At the DFT (r2SCAN) level, BaPt3Ga4 [P4/mmm] shows a mean Bader charge (Ba) of 1.31 e, a mean Bader charge (Pt) of -1.26 e and a mean Bader charge (Ga) of 0.61 e.